Calculated properties

monoclinic HfO2 in P2_1/c, complex of sulfur substituting for oxygen and tin substituting for hafnium, charge +1, spin 1/2, on the O site with 3 Hf at a mean 2.08 Å, about C1 symmetry, nucleus: Hf with 7 O at 2.05 to 2.31 Å and 1 S at 2.88 Å, 2.88 Å from the atom with the most spin by DD-PBE0 on HSE06 geometries (remark: this charge is never the stable one) → Voronoi spin population of the atom -0.008 electrons
N on Si's site with added H near the interface of SiO2 on Si(001) (model 3), 0.8 Å into the amorphous SiO2 from interface 1 by HISS (remark: one site in one model; includes a wider rearrangement of the stack; its rebonding leaves an atom further out short of a bond; not checked against measurements) → reaction energy ΔE for passivation with a reservoir of H2 molecules (Fermi level in the middle of the silicon band gap, negative when exothermic) -0.93 eV
pristine rutile SnO2(110) after substitution of 2 F for each of 3.1 O/nm², 1.29 nm^2 surface supercell by r2SCAN+rVV10 (remark: from a provisional projection; sensitive to the slab's thickness) → mean F-Sn ICOHP for added F bonded to 2 Sn -3.72 eV, ICOBI bond index of the F–Sn bonds, averaged over added F with Sn coordination number 2 0.34
α-quartz SiO2 in P3_221, complex of fluorine substituting for oxygen and hafnium substituting for silicon, spin magnetic moments of 1 and 0 μB in charge states 0 and -1, respectively, metastable in charge state -1 by r²SCAN (remark: it has rearranged away from the named sites; one charge is never the lowest (negative U); such values missed their lab check) → Franck–Condon shift d_FC in charge state 0, from the geometry of charge state -1 1.72 eV, Franck–Condon shift d_FC in charge state -1, from the geometry of charge state 0 1.94 eV